Computed values

Q: What does r2SCAN with half a core hole give for an O atom (neighbours In at 2.17 Å (which has 5 O), In at 2.19 Å (5 O), In at 2.26 Å (4 O), In at 2.32 Å (5 O); 2.41 Å from the defect) at an O vacancy (charge 0; the missing O was bonded to 3 In; nearest metals In at 1.6 Å, In at 1.8 Å, In at 2.3 Å, Ga at 3.6 Å and In at 3.8 Å) in amorphous In-Ga oxide (In:Ga = 3:1) (1 eV broadening, energy scale calibrated to ZnO's measured peak) (remark: such values missed their lab check; a learned potential made the glass)?
A: The leading-edge position of the O K-edge XAS at σ_abs = 0.25 Mb is 530.94 eV, the centre of gravity of the oxygen K-edge X-ray absorption spectrum over 528–548 eV is 537.79 eV, the 1st peak energy in O K-XANES (of 5 peaks) is 532.9 eV, the energy of the 2nd of 5 maxima in the oxygen K-edge X-ray absorption spectrum is 535.1 eV, the O K-edge photoabsorption peak location (no. 3 of 5) is 538.6 eV and the O K-edge NEXAFS peak position (4th of 5) is 543.2 eV.

Task: estimate the r2SCAN with a full core hole result for an O atom (neighbours Zn at 2.08 Å (which has 4 O), In at 2.11 Å (4 O), In at 2.11 Å (5 O), In at 2.35 Å (6 O); 1.98 Å from the defect) at an O vacancy (charge +2; the missing O was bonded to 2 In and 2 Zn; nearest metals Zn at 2.1 Å, In at 2.3 Å, In at 2.3 Å, Zn at 2.4 Å and Zn at 3.5 Å) in a-In–Ga–Zn–O with cation ratio In:Ga:Zn = 2:1:3 (1 eV line broadening, absolute energy scale set by the measured peak of ZnO) (remark: such values missed their lab check; a learned potential made the glass).
Answer: leading-edge position of the O K-edge XAS at σ_abs = 0.25 Mb 531.35 eV, centre of gravity of the oxygen K-edge X-ray absorption spectrum over 528–548 eV 538.36 eV, 1st peak energy in O K-XANES (of 4 peaks) 533.0 eV, energy of the 2nd of 4 maxima in the oxygen K-edge X-ray absorption spectrum 536.2 eV, O K-edge photoabsorption peak location (no. 3 of 4) 539.2 eV and O K-edge NEXAFS peak position (4th of 4) 542.9 eV

Q: What does r2SCAN with half a core hole give for an O atom (neighbours Ga at 1.85 Å (which has 4 O), In at 2.19 Å (5 O), In at 2.20 Å (6 O), In at 2.39 Å (6 O); 2.52 Å from the defect) at an O vacancy (charge +2; the missing O was bonded to 3 In; nearest metals In at 1.8 Å, In at 2.1 Å, In at 2.5 Å, In at 3.3 Å and Ga at 3.3 Å) in non-crystalline In-Ga oxide of metal composition In:Ga = 2:1 (1 eV line broadening, absolute energy scale set by the measured peak of ZnO) (remark: such values missed their lab check; a learned potential made the glass; includes a lasting rearrangement of the glass)?
A: The leading-edge position of the O K-edge XAS at σ_abs = 0.25 Mb is 531.94 eV, the centre of gravity of the oxygen K-edge X-ray absorption spectrum over 528–548 eV is 538.71 eV, the 1st peak energy in O K-XANES (of 4 peaks) is 533.6 eV, the energy of the 2nd of 4 maxima in the oxygen K-edge X-ray absorption spectrum is 538.6 eV, the O K-edge photoabsorption peak location (no. 3 of 4) is 541.5 eV and the O K-edge NEXAFS peak position (4th of 4) is 545.4 eV.

Task: estimate the r2SCAN with half a core hole result for an O atom (neighbours Ga at 1.95 Å (which has 5 O), In at 2.10 Å (6 O), In at 2.11 Å (6 O); 3.62 Å from the defect) at an O vacancy (charge 0; the missing O was bonded to 2 In and 1 Ga; nearest metals Ga at 1.6 Å, In at 1.9 Å, In at 2.4 Å, Ga at 3.0 Å and Ga at 3.4 Å) in non-crystalline In-Ga oxide of metal composition In:Ga = 1:2 (1 eV line broadening, absolute energy scale set by the measured peak of ZnO) (remark: such values missed their lab check; a learned potential made the glass).
Answer: leading-edge position of the O K-edge XAS at σ_abs = 0.25 Mb 531.44 eV, centre of gravity of the oxygen K-edge X-ray absorption spectrum over 528–548 eV 538.59 eV, 1st peak energy in O K-XANES (of 3 peaks) 533.5 eV, energy of the 2nd of 3 maxima in the oxygen K-edge X-ray absorption spectrum 537.8 eV and O K-edge photoabsorption peak location (no. 3 of 3) 540.2 eV

Task: estimate the LAK with a full core hole on r2SCAN geometries result for an O atom (neighbours Ga at 1.90 Å (which has 4 O), Ga at 1.91 Å (4 O), Ga at 1.92 Å (4 O)) in non-crystalline Ga-Zn oxide of metal composition Ga:Zn = 2:1 (quenched, defect-free, sample ID 7, 1 eV broadening applied, energy calibrant: measured ZnO peak) (remark: such values missed their lab check; a learned potential made the glass).
Answer: leading-edge position of the O K-edge XAS at σ_abs = 0.25 Mb 533.08 eV, centre of gravity of the oxygen K-edge X-ray absorption spectrum over 528–548 eV 538.38 eV, 1st peak energy in O K-XANES (of 2 peaks) 534.6 eV and energy of the 2nd of 2 maxima in the oxygen K-edge X-ray absorption spectrum 542.6 eV

Task: estimate the r2SCAN with half a core hole result for an O atom (neighbours Ga at 1.96 Å (which has 5 O), In at 2.16 Å (6 O), In at 2.21 Å (6 O), In at 2.26 Å (5 O)) in non-crystalline InGaZnO4 formed by cooling at 3 kelvin per picosecond (quenched, defect-free, sample ID 6, 1 eV broadening applied, energy calibrant: measured ZnO peak) (remark: such values missed their lab check; a learned potential made the glass).
Answer: leading-edge position of the O K-edge XAS at σ_abs = 0.25 Mb 531.98 eV, centre of gravity of the oxygen K-edge X-ray absorption spectrum over 528–548 eV 538.66 eV, 1st peak energy in O K-XANES (of 3 peaks) 533.9 eV, energy of the 2nd of 3 maxima in the oxygen K-edge X-ray absorption spectrum 537.2 eV and O K-edge photoabsorption peak location (no. 3 of 3) 541.6 eV

Task: estimate the LAK with a full core hole on r2SCAN geometries result for an O atom (neighbours In at 2.09 Å (which has 5 O), In at 2.13 Å (6 O), Ga at 2.19 Å (5 O), In at 2.23 Å (6 O)) in amorphous In-Ga oxide (In:Ga = 1:1) (defect-free, quenched sample 2, rearranged to a lower form, 1 eV broadening, energy scale calibrated to ZnO's measured peak) (remark: such values missed their lab check; a learned potential made the glass).
Answer: leading-edge position of the O K-edge XAS at σ_abs = 0.25 Mb 531.27 eV, centre of gravity of the oxygen K-edge X-ray absorption spectrum over 528–548 eV 538.45 eV, 1st peak energy in O K-XANES (of 2 peaks) 532.8 eV and energy of the 2nd of 2 maxima in the oxygen K-edge X-ray absorption spectrum 539.7 eV

Q: What does r2SCAN with a full core hole give for an O atom (neighbours Ga at 1.79 Å (which has 4 O), Zn at 1.99 Å (5 O), In at 2.17 Å (6 O); 3.92 Å from the defect) at an O vacancy (charge 0; the missing O was bonded to 2 In, 1 Ga and 1 Zn; nearest metals In at 1.7 Å, Ga at 1.8 Å, Zn at 2.2 Å, In at 2.4 Å and In at 3.4 Å) in a-In–Ga–Zn–O with cation ratio In:Ga:Zn = 3:2:1 (1 eV line broadening, absolute energy scale set by the measured peak of ZnO) (remark: such values missed their lab check; a learned potential made the glass)?
A: The leading-edge position of the O K-edge XAS at σ_abs = 0.25 Mb is 531.63 eV, the centre of gravity of the oxygen K-edge X-ray absorption spectrum over 528–548 eV is 538.43 eV, the 1st peak energy in O K-XANES (of 3 peaks) is 534.6 eV, the energy of the 2nd of 3 maxima in the oxygen K-edge X-ray absorption spectrum is 536.7 eV and the O K-edge photoabsorption peak location (no. 3 of 3) is 539.1 eV.

Q: What does r2SCAN with a full core hole give for an O atom (neighbours Zn at 1.93 Å (which has 4 O), Zn at 2.03 Å (4 O), Zn at 2.05 Å (4 O), In at 2.22 Å (6 O)) in non-crystalline In-Zn oxide of metal composition In:Zn = 2:1 (quenched, defect-free, sample ID 1, 1 eV broadening applied, energy calibrant: measured ZnO peak) (remark: such values missed their lab check; a learned potential made the glass)?
A: The leading-edge position of the O K-edge XAS at σ_abs = 0.25 Mb is 532.03 eV, the centre of gravity of the oxygen K-edge X-ray absorption spectrum over 528–548 eV is 538.43 eV, the 1st peak energy in O K-XANES (of 3 peaks) is 534.1 eV, the energy of the 2nd of 3 maxima in the oxygen K-edge X-ray absorption spectrum is 540.8 eV and the O K-edge photoabsorption peak location (no. 3 of 3) is 546.1 eV.

Task: estimate the LAK with a full core hole on r2SCAN geometries result for an O atom (neighbours Zn at 1.89 Å (which has 3 O), Zn at 1.95 Å (4 O), Zn at 1.97 Å (5 O), In at 2.14 Å (5 O); 2.17 Å from the defect) at an O vacancy (charge 0; the missing O was bonded to 1 In and 3 Zn; nearest metals In at 1.7 Å, Zn at 1.8 Å, Zn at 2.1 Å, Zn at 2.5 Å and In at 3.3 Å) in amorphous In-Zn oxide (In:Zn = 1:3) (1 eV broadening, energy scale calibrated to ZnO's measured peak) (remark: such values missed their lab check; a learned potential made the glass; it may ionize in a larger cell).
Answer: leading-edge position of the O K-edge XAS at σ_abs = 0.25 Mb 531.65 eV, centre of gravity of the oxygen K-edge X-ray absorption spectrum over 528–548 eV 539.03 eV, 1st peak energy in O K-XANES (of 3 peaks) 535.3 eV, energy of the 2nd of 3 maxima in the oxygen K-edge X-ray absorption spectrum 537.0 eV and O K-edge photoabsorption peak location (no. 3 of 3) 542.7 eV

Task: estimate the LAK with a full core hole on r2SCAN geometries result for an O atom (neighbours In at 2.08 Å (which has 5 O), In at 2.17 Å (5 O), In at 2.18 Å (5 O), In at 2.32 Å (6 O)) in a-In–Ga–Zn–O with cation ratio In:Ga:Zn = 5:1:6 (quenched, defect-free, sample ID 6, 1 eV broadening applied, energy calibrant: measured ZnO peak) (remark: such values missed their lab check; a learned potential made the glass).
Answer: leading-edge position of the O K-edge XAS at σ_abs = 0.25 Mb 531.30 eV, centre of gravity of the oxygen K-edge X-ray absorption spectrum over 528–548 eV 538.54 eV, 1st peak energy in O K-XANES (of 3 peaks) 532.5 eV, energy of the 2nd of 3 maxima in the oxygen K-edge X-ray absorption spectrum 534.4 eV and O K-edge photoabsorption peak location (no. 3 of 3) 540.8 eV

Task: estimate the r2SCAN with half a core hole result for an O atom (neighbours Zn at 1.93 Å (which has 5 O), Zn at 1.95 Å (4 O), Ga at 2.05 Å (5 O), In at 2.47 Å (4 O); 3.47 Å from the defect) at an O vacancy (charge 0; the missing O was bonded to 1 In, 1 Ga and 1 Zn; nearest metals Ga at 1.5 Å, In at 1.8 Å, Zn at 2.5 Å, Ga at 3.3 Å and Ga at 3.5 Å) in amorphous In-Ga-Zn oxide (In:Ga:Zn = 1:4:1) (1 eV broadening, energy scale calibrated to ZnO's measured peak) (remark: such values missed their lab check; a learned potential made the glass).
Answer: leading-edge position of the O K-edge XAS at σ_abs = 0.25 Mb 531.76 eV, centre of gravity of the oxygen K-edge X-ray absorption spectrum over 528–548 eV 538.71 eV, 1st peak energy in O K-XANES (of 3 peaks) 535.0 eV, energy of the 2nd of 3 maxima in the oxygen K-edge X-ray absorption spectrum 538.0 eV and O K-edge photoabsorption peak location (no. 3 of 3) 546.2 eV

Q: What does LAK with a full core hole on r2SCAN geometries give for an O atom (neighbours Ga at 1.90 Å (which has 5 O), In at 2.01 Å (4 O), In at 2.03 Å (5 O); 2.67 Å from the defect) at an O vacancy (charge 0; the missing O was bonded to 4 In; nearest metals In at 1.9 Å, In at 2.3 Å, In at 2.6 Å, In at 2.6 Å and In at 2.8 Å) in a-In–Ga–Zn–O with cation ratio In:Ga:Zn = 3:1:1 (1 eV line broadening, absolute energy scale set by the measured peak of ZnO) (remark: such values missed their lab check; a learned potential made the glass; it may ionize in a larger cell)?
A: The leading-edge position of the O K-edge XAS at σ_abs = 0.25 Mb is 531.24 eV, the centre of gravity of the oxygen K-edge X-ray absorption spectrum over 528–548 eV is 538.85 eV, the 1st peak energy in O K-XANES (of 5 peaks) is 532.2 eV, the energy of the 2nd of 5 maxima in the oxygen K-edge X-ray absorption spectrum is 533.9 eV, the O K-edge photoabsorption peak location (no. 3 of 5) is 536.2 eV and the O K-edge NEXAFS peak position (4th of 5) is 539.8 eV.

Q: What does r2SCAN with a full core hole give for an O atom (neighbours Ga at 1.93 Å (which has 4 O), Ga at 1.94 Å (4 O), Ga at 1.97 Å (4 O), Zn at 2.20 Å (4 O); 1.89 Å from the defect) at an O vacancy (charge +2; the missing O was bonded to 2 Ga and 1 Zn; nearest metals Ga at 1.7 Å, Ga at 2.0 Å, Zn at 2.3 Å, Ga at 2.6 Å and Ga at 2.7 Å) in amorphous Ga-Zn oxide (Ga:Zn = 1:1) (1 eV broadening, energy scale calibrated to ZnO's measured peak) (remark: such values missed their lab check; a learned potential made the glass)?
A: The leading-edge position of the O K-edge XAS at σ_abs = 0.25 Mb is 533.24 eV, the centre of gravity of the oxygen K-edge X-ray absorption spectrum over 528–548 eV is 538.63 eV, the 1st peak energy in O K-XANES (of 3 peaks) is 534.9 eV, the energy of the 2nd of 3 maxima in the oxygen K-edge X-ray absorption spectrum is 538.2 eV and the O K-edge photoabsorption peak location (no. 3 of 3) is 542.6 eV.